PtHf2SeS3Te2 in Cm / r²SCAN+D3(BJ) / mixing energy relative to Hf2PtSe4Te2 and Hf2PtS4Te2 in the Cm structure: 6.209 meV per atom